hybrid DFT (HSE06) predicts that the (001) GeTe surface (space group Pnma, #62) (outermost layer Ge, subsurface 2 Te, from the bulk band edges) has an ionisation energy of 4.43 eV.
r2SCAN+rVV10 gives the (0001) GeAs$_{4}$Se$_{7}$ surface (space group P-3m1, #164) (outermost layer Se, subsurface As, Se and As, from the bulk band edges) an ionisation energy of 5.25 eV.
hybrid DFT (HSE06) gives the (110) Al$_{2}$SeS$_{2}$ surface (space group I4$_{1}$md, #109) (outermost layer Al, subsurface half a layer of S and Se, from the bulk band edges) an ionisation energy of 6.53 eV.
DFT (r2SCAN) predicts that the (001) In$_{2}$PbS$_{4}$ surface (space group Pnma, #62) (outermost layer S, subsurface PbS, from the bulk band edges) has an ionisation energy of 6.12 eV.
hybrid DFT (HSE06) predicts that the (20-1) monoclinic SiAs surface (outermost layer As, subsurface 2 As, from the bulk band edges) has an ionisation energy of 5.21 eV.
DFT (r2SCAN) predicts that the (100) luzonite Ga$_{0.75}$Al$_{0.25}$As surface (outermost layer half a layer of Ga, subsurface 2 As, from the bulk band edges) has an ionisation energy of 4.96 eV.
hybrid DFT (HSE06) predicts that the (11-1) fergusonite NbYO$_{4}$ surface (space group C2/c, #15) (outermost layer O, subsurface Y, from the bulk band edges) has an ionisation energy of 6.65 eV.
hybrid DFT (HSE06) predicts that a BaNd₂CoO₅(013) slab (space group Immm) (top layer CoO, then O, from the bulk band edges) (remark: 4f levels left out) has an ionisation energy of 4.76 eV.
DFT (r2SCAN) gives the (110) surface of CuMg2AlSe4 (space group I-42m) (ending in Mg2Se2 over CuAlSe2, from the bulk band edges) an ionisation energy of 5.42 eV.
DFT (r2SCAN) predicts that a (001)-oriented surface of danburite (CaSi$_{2}$B$_{2}$O$_{8}$) (outermost layer CaB$_{2}$O$_{3}$, subsurface 2 O, from the bulk band edges) has an ionisation energy of 7.62 eV.
r2SCAN+rVV10 gives the (001) C$_{12}$H$_{10}$N$_{2}$O$_{4}$SZn surface (space group C2/c, #15) (outermost layer H, subsurface C, from the bulk band edges) an ionisation energy of 6.01 eV.
DFT (r2SCAN) predicts that the (211) ordered Mg$_{0.75}$Cd$_{0.25}$S surface (space group P-43m, #215) (outermost layer half a layer of Mg$_{2}$S$_{2}$, subsurface MgCdS$_{2}$, from the bulk band edges) has an ionisation energy of 6.72 eV.
r2SCAN+U+rVV10 predicts that the (110) WRb$_{2}$Br$_{6}$ surface (space group C2/m, #12) (outermost layer RbBr$_{3}$, subsurface W, from the bulk band edges) has an ionisation energy of 6.05 eV.
hybrid DFT (HSE06) gives the (001) SrGeO$_{3}$ surface (space group P-1, #2) (outermost layer 2 Sr, subsurface half a layer of O and O, from the bulk band edges) an ionisation energy of 5.68 eV.
hybrid DFT (HSE06) gives the (001) orthorhombic AlDyO$_{3}$ surface (outermost layer 2 O, subsurface O, from the bulk band edges) (remark: 4f levels left out) an ionisation energy of 7.60 eV.
Measurements on ZnO (zincite, P63mc) find an ionisation energy of 7.8 eV (film, nanostructure, nanocrystalline coating, surface not cleaned in vacuum, XPS valence band edge). DFT (r2SCAN) predicts that the (10-10) ZnO surface (space group P6$_{3}$mc, #186) (outermost layer ZnO, subsurface Zn$_{2}$O$_{2}$, from the bulk band edges) has an ionisation energy of 6.02 eV.
hybrid DFT (HSE06) gives the (011) BaSbF$_{5}$ surface (space group Pbcm, #57) (outermost layer F, subsurface F, F, F and SbF, from the bulk band edges) an ionisation energy of 7.48 eV.
hybrid DFT (HSE06) gives a (100)-oriented surface of paratellurite (TeO$_{2}$) (outermost layer Te, subsurface O, from the bulk band edges) an ionisation energy of 6.47 eV.
DFT (r2SCAN) gives the (111) surface of Ba6ZrO8 (space group Fm-3m) (ending in half a plane of Ba over O, from the bulk band edges) an ionisation energy of 2.11 eV.
r2SCAN+rVV10 gives the (010) surface of CuHgSCl (space group Pmma) (ending in HgS over CuCl, from the bulk band edges) an ionisation energy of 4.72 eV.
r2SCAN+rVV10 predicts that the (111) SnPb$_{3}$Te$_{4}$ surface (space group P4/mmm, #123) (outermost layer PbTe, subsurface PbTe and SnTe, from the bulk band edges) has an ionisation energy of 4.23 eV.
DFT (r2SCAN) predicts that the (10-11) Fe$_{3}$LaBa$_{2}$O$_{9}$ surface (space group P-3m1, #164) (outermost layer Ba, subsurface O, from the bulk band edges) has an ionisation energy of 4.28 eV.
hybrid DFT (HSE06) gives the (001) ordered In$_{0.75}$Al$_{0.25}$N surface (space group Cm, #8) (outermost layer half a layer of In, subsurface N, from the bulk band edges) an ionisation energy of 4.84 eV.
hybrid DFT (HSE06) predicts that the (101) surface of Cd2GeSiP4 (space group I-4) (ending in half a plane of P over Cd, from the bulk band edges) has an ionisation energy of 5.17 eV.
r2SCAN+U gives the (100) trirutile VTa$_{2}$O$_{6}$ surface (outermost layer 2 O, subsurface O, from the bulk band edges) an ionisation energy of 5.89 eV.
hybrid DFT (HSE06) predicts that the (210) CdAg$_{2}$GeS$_{4}$ surface (space group Pna2$_{1}$, #33) (outermost layer Ag, subsurface AgS, from the bulk band edges) has an ionisation energy of 6.32 eV.
r2SCAN+rVV10 gives the (001) PrTeCl surface (space group P4/nmm, #129) (outermost layer half a layer of Cl, subsurface Pr, from the bulk band edges) (remark: 4f levels left out) an ionisation energy of 5.92 eV.
hybrid DFT (HSE06) gives the (101) La$_{3}$NS$_{3}$ surface (space group Pnma, #62) (outermost layer S (out of LaS$_{2}$), subsurface LaS (out of LaS$_{2}$) and La, from the bulk band edges) an ionisation energy of 5.54 eV.
hybrid DFT (HSE06) gives the (101) Co$_{3}$Rb$_{2}$S$_{4}$ surface (space group Ibam, #72) (outermost layer S, subsurface S, from the bulk band edges) an ionisation energy of 5.61 eV.
r2SCAN+U gives the (001) surface of BaMnB2O5 (space group P21/c) (ending in Mn over O, from the bulk band edges) an ionisation energy of 4.67 eV.
DFT (r2SCAN) gives the (010) surface of CaBiO3 (space group P21/c) (ending in O over O and CaO, from the bulk band edges) an ionisation energy of 4.97 eV.
DFT (r2SCAN) gives the (001) surface of Li2O (space group Pnma) (ending in Li over O, from the bulk band edges) an ionisation energy of 3.91 eV.